First-principles data

Ca₂PdPt₄Ga₃ (No. 115)
functional: r²SCAN
ρλ figure of merit along the worst transport axis: 18.7 ×10⁻¹⁶ Ω m²

V₂GeN (No. 194)
functional: r²SCAN
ρλ figure of merit along the worst transport axis: 30.2 ×10⁻¹⁶ Ω m²

TiTa₃Mn₄ (No. 123)
functional: r²SCAN
ρλ figure of merit along the worst transport axis: 13.5 ×10⁻¹⁶ Ω m²
degree of transport spin polarisation: -7 %

Ba3Au4P2 (C2/m)
functional: r2SCAN+rVV10
ρλ figure of merit along the worst transport axis: 729 ×10⁻¹⁶ Ω m²

Ni₄ZnAl₃ (No. 123)
functional: r²SCAN
ρλ figure of merit along the worst transport axis: 10.5 ×10⁻¹⁶ Ω m²

La₇Rh₄Pd (No. 8)
functional: r²SCAN
ρλ figure of merit along the worst transport axis: 27.6 ×10⁻¹⁶ Ω m²

BaSrIrCu (No. 160)
functional: r2SCAN+rVV10
ρλ figure of merit along the worst transport axis: 56.2 ×10⁻¹⁶ Ω m²

CaPdAlSi2 (I-4m2)
functional: r²SCAN
ρλ figure of merit along the worst transport axis: 23.1 ×10⁻¹⁶ Ω m²

SrMgAg₄In₂ (No. 166)
functional: r²SCAN
ρλ figure of merit along the worst transport axis: 20.8 ×10⁻¹⁶ Ω m²

HfPtZn (No. 189)
functional: r²SCAN
ρλ figure of merit along the worst transport axis: 21.6 ×10⁻¹⁶ Ω m²

Sc₂MgAg (No. 123)
functional: r²SCAN
ρλ figure of merit along the worst transport axis: 19.9 ×10⁻¹⁶ Ω m²

NbWRhIr (I-4m2)
functional: r²SCAN
ρλ figure of merit along the worst transport axis: 9.06 ×10⁻¹⁶ Ω m²

BaIn3Bi3 (R-3)
functional: r2SCAN+rVV10
ρλ figure of merit along the worst transport axis: 432 ×10⁻¹⁶ Ω m²

ZrCrSi (No. 129)
functional: r²SCAN
ρλ figure of merit along the worst transport axis: 57.2 ×10⁻¹⁶ Ω m²

Mg5AgIn (P4/mmm)
functional: r²SCAN
ρλ figure of merit along the worst transport axis: 12.1 ×10⁻¹⁶ Ω m²

CaMnCoC₂ (No. 119)
functional: r²SCAN
ρλ figure of merit along the worst transport axis: 26.3 ×10⁻¹⁶ Ω m²